GeSi5N8 in #6, ε_biax = -3% in the (001) plane | GFN1-xTB (tight binding) | calculated energy band gap 4.01 eV
γ-indium monoselenide in #160, under uniaxial strain of +0.8% in the [11-20] direction | PBE+D3(BJ) | elastic strain energy 0.305 meV/atom | tension-positive uniaxial stress 0.414 GPa
strontium peroxide in #139, pressurized to 4 GPa | HSE06 | calculated smallest valence-to-conduction band gap at the same k-point 4.690 eV
ScSbSeTe2 in #8 | PBEsol | density 5.867 g/cc | mean distance to the closest neighbouring atom 2.820 Å | cell length a 19.96 Å | length of lattice vector b 4.070 Å | lattice parameter c 7.024 Å | conventional unit cell angle β 96.34 degrees